Calculated properties

- polycrystalline C11b MoSi2 interconnect line with a 1 nm nonconducting liner, aspect ratio 2, 295 K, diffuse walls, grain length = line width: PBEsol + a Boltzmann-Landauer line model (remark: not checked against measurements; some of the line model's inputs missed their lab checks; the grain boundaries' resistance may depend on the cell; the grain boundaries' resistance may not be converged) line resistance (8 nm trench width) 54400 Ω/μm, line resistance (10 nm trench width) 24500 Ω/μm, line resistance (15 nm trench width) 6250 Ω/μm, line resistance (20 nm trench width) 2490 Ω/μm, line resistance (50 nm trench width) 158 Ω/μm, line resistance (12 nm trench width) 13100 Ω/μm
- CsCl-type IrAl polycrystalline interconnect with a 2 nm dielectric liner, aspect ratio 2, 295 K, diffuse walls, grain length = line width: PBEsol+SOC + a Boltzmann-Landauer line model (remark: not checked against measurements; some of the line model's inputs missed their lab checks; the functionals differ widely on the bulk resistivity; the grain boundaries' resistance may not be converged) line resistance (10 nm trench width) 16200 Ω/μm, line resistance (15 nm trench width) 3220 Ω/μm, line resistance (20 nm trench width) 1160 Ω/μm, line resistance (50 nm trench width) 62.5 Ω/μm
- polycrystalline bcc W interconnect line with a 1 nm nonconducting liner, trench twice as deep as wide, 295 K, diffuse walls, grain length three times the conductor's width: r2SCAN + a Boltzmann-Landauer line model (remark: not checked against measurements; some of the line model's inputs missed their lab checks) line resistance (12 nm trench width) 703 Ω/μm
- polycrystalline θ-CuAl2 interconnect line with a 2 nm nonconducting liner, aspect ratio 2, 295 K, diffuse walls, grain length = line width: r2SCAN + a Boltzmann-Landauer line model (remark: not checked against measurements; some of the line model's inputs missed their lab checks; the grain boundaries' resistance may not be converged) line resistance (10 nm trench width) 2690 Ω/μm, line resistance (15 nm trench width) 602 Ω/μm, line resistance (20 nm trench width) 238 Ω/μm, line resistance (50 nm trench width) 18.9 Ω/μm